DFT results

r2SCAN run on Au1 Cu1 In2 S4 (Fmm2, no. 42) (remark: signs depend on the cell's orientation) finished: piezoelectric stress constant (e15) = -0.30 C/m², piezoelectric stress constant (e24) = 0.05 C/m², piezoelectric stress constant (e31) = -0.45 C/m², piezoelectric stress constant (e32) = -0.29 C/m², piezoelectric stress constant (e33) = -0.54 C/m²